Computed values

At the HSE06 on r2SCAN geometries level, cubic ZnS (F-43m) with Cl on 3.12% of the S sites (8.0×10²⁰ cm⁻³) (periodic array of neutral dopants, at the undoped r2SCAN lattice, no spin-orbit coupling) (remark: this method missed its lab check; the sampled k-points may miss some valleys) shows a shift of the absorption edge to higher energy in the dopant-free host with the same number of extra electrons in jellium of 1.065 eV, a Drude effective mass of the pure host with as many conduction electrons on a homogeneous positive background of 0.419 m_e and an unscreened plasma frequency of the undoped host with the same number of electrons in a jellium background of 1.62 eV.
At the TASK on r2SCAN geometries level, AlN (space group P63mc) doped with 1.3×10²¹ cm⁻³ O (2.78% of the N sublattice) (periodic dopants in the neutral charge state, lattice vectors of the r2SCAN-relaxed undoped host, spin-orbit effects omitted) (remark: the same calculation in HSE06 missed its lab check; the sampled k-points may miss some valleys) shows a shift of the absorption edge to higher energy in the dopant-free host with the same number of extra electrons in jellium of 0.867 eV, a Drude effective mass of the pure host with as many conduction electrons on a homogeneous positive background of 0.493 m_e and an unscreened plasma frequency of the undoped host with the same number of electrons in a jellium background of 1.93 eV.
According to LAK on r2SCAN geometries, GaAlAs2 (P-4m2) with Zn on 12.5% of the Al sites (1.4×10²¹ cm⁻³) (ordered alloy, periodic array of neutral dopants, at the undoped r2SCAN lattice, no spin-orbit coupling) (remark: the same calculation in HSE06 missed its lab check) has an absorption-edge blueshift of the pristine host in the rigid-band approximation (RBA) at equivalent hole doping of 0.330 eV, a Drude effective mass for an equal density of holes in the rigid bands of the undoped host of 0.526 m_e and an unscreened plasma frequency ħω_p (rigid-band model of the undoped host, same hole density) of 1.89 eV.
At the TASK on r2SCAN geometries level, InGaZnO4 (R3m) with W on 4% of the Ga sites (4.9×10²⁰ cm⁻³) (crystal with Ga and Zn in separate layers, periodic array of neutral dopants, at the undoped r2SCAN lattice, site symmetry 3m, no spin-orbit coupling) (remark: the same calculation in HSE06 missed its lab check; another form is close in energy, and other methods may prefer it) shows a rigid-band blue shift of the absorption edge of the undoped host at the same electron density of 0.721 eV, an optical effective mass m*_opt from rigidly filling the undoped host's conduction band with as many electrons of 0.369 m_e and an unscreened ħω_p (undoped host, rigid bands, same electron concentration) of 1.35 eV.
According to r²SCAN, Ca-substituted GaAs (F-43m, 3.12% Ca occupancy on the Ga site, 6.9×10²⁰ cm⁻³) (periodic dopants in the neutral charge state, lattice vectors of the r2SCAN-relaxed undoped host, spin-orbit effects omitted) (remark: the same calculation in HSE06 missed its lab check) has an optical band gap widening of 0.341 eV.
At the HSE06 on r2SCAN geometries level, GaSb (F-43m) with 6.25% of the Ga atoms replaced by Zn (1.1×10²¹ cm⁻³) (periodic dopant array, charge state q = 0, cell fixed to the undoped r2SCAN+rVV10 lattice, no SOC) (remark: this method missed its lab check) shows an optical band gap widening of 0.682 eV, a hole optical effective mass of 0.348 m_e and an unscreened plasma frequency of 2.09 eV.
At the LAK on r2SCAN geometries level, molybdenum-doped In2O3 (Ia-3) containing 9.5×10²⁰ cm⁻³ of substitutional Mo_In (3.12% of that sublattice) (uncharged dopants in a regular array, each next to 6 oxygen atoms, r2SCAN lattice as before doping, point symmetry -3 at the dopant, SOC ignored) (remark: the same calculation in HSE06 missed its lab check; another form is close in energy, and other methods may prefer it; dopant states pin the Fermi level, so the carrier count is an estimate) shows a rigid-band blue shift of the absorption edge of the undoped host at the same electron density of 0.358 eV, an optical effective mass m*_opt from rigidly filling the undoped host's conduction band with as many electrons of 0.267 m_e and an unscreened ħω_p (undoped host, rigid bands, same electron concentration) of 0.770 eV.
According to r²SCAN, ZnO (space group P63mc) doped with 2.6×10²¹ cm⁻³ Ti (6.25% of the Zn sublattice) (neutral dopant superlattice, lattice fixed at the undoped r2SCAN value, Cs site, without SOC) (remark: the same calculation in HSE06 missed its lab check; another form is close in energy, and other methods may prefer it) has a rigid-band blue shift of the absorption edge of the undoped host at the same electron density of 1.998 eV, an optical effective mass m*_opt from rigidly filling the undoped host's conduction band with as many electrons of 0.584 m_e and an unscreened ħω_p (undoped host, rigid bands, same electron concentration) of 2.50 eV.
At the TASK on r2SCAN geometries level, MgZnO2 (Pmc2₁) with 12.5% Ga substitution for Zn (2.6×10²¹ cm⁻³) (ordered alloy, periodic dopants in charge state q = 0, undoped lattice parameters from r2SCAN, w/o SOC) (remark: the same calculation in HSE06 missed its lab check) shows a rigid-band blue shift of the absorption edge of the undoped host at the same electron density of 1.508 eV, an optical effective mass m*_opt from rigidly filling the undoped host's conduction band with as many electrons of 0.599 m_e and an unscreened ħω_p (undoped host, rigid bands, same electron concentration) of 2.47 eV.